Calculated properties

OFR2 predicts that Cd4SSe3 in Pmn21 has a computed band gap of 0.85 eV.
PET-OMat-S (machine-learned potential) gives Al4AsSb3 in Amm2 an elastic Debye temperature of 294.1 K.
DFT (r2SCAN) predicts that Ba2NbSnO6 in P4/mmm has an elastic constant C33 of 233.2 GPa, an elastic constant C44 of 82.46 GPa, a Poisson's ratio (Hill average) of 0.172, a longitudinal speed of sound in a polycrystal of 5.643 km/s, a transverse speed of sound in a polycrystal of 3.553 km/s and an elastic Debye temperature of 480.5 K.
optB88-vdW gives trigonal ReNbSe2Te2 in P3m1 an energy of formation of -0.30 eV per atom.
DFT (LDA) gives tetragonal SnGe7C2 in I-4m2 (ε_biax = -1% in the (100) plane) a volume of 18.1 Å³ per atom.
DFT (LDA) gives tetragonal Mo2W in P4/mmm a density of states within about 0.2 eV of the Fermi level of 0.550 states/eV per atom.
PET-MAD-S 1.6 (machine-learned potential) predicts that trigonal Sn2CaS3 in P-3m1 has a bulk modulus of 59 GPa.
DFT (LDA) gives GaSnIO6 in P312 a hole mass (harmonic mean over directions) of 0.486 m_e.
DFT (PBEsol) predicts that ZrPdSn in F-43m has a shear modulus (Hill average) of 61.85 GPa, a Young's modulus (Hill average) of 160.6 GPa, an elastic constant C11 of 203.6 GPa, an elastic constant C12 of 97.60 GPa and an elastic constant C44 of 68.59 GPa.
In experiments on Al2CO (wurtzite, P63mc), the density is 3.09 g/cm³ (X-ray density). DFT (r2SCAN) gives tetragonal aluminum monoxycarbide in P-4m2 a lattice constant a of 3.272 Å, a lattice constant c of 4.133 Å, a density of 3.075 g/cm³, a mean distance to the nearest neighbour of 1.924 Å, a shortest distance from C to its first shell of neighbours of 1.912 Å and a longest distance from C to its first shell of neighbours of 1.912 Å.
hybrid DFT (HSE06) predicts that orthorhombic Mg5S3SeTe in Imm2 (+6.75% shear, axes [100] and [010]) has a computed smallest direct gap of 2.793 eV, an energy relative to the unstrained cell of 4.383 meV/atom and a shear stress of 0.825 GPa.
DFT (PBEsol) gives orthorhombic Zn2AuLaGe in Imm2 a longitudinal speed of sound in a polycrystal of 4.056 km/s, a transverse speed of sound in a polycrystal of 2.138 km/s and an elastic Debye temperature of 265.0 K.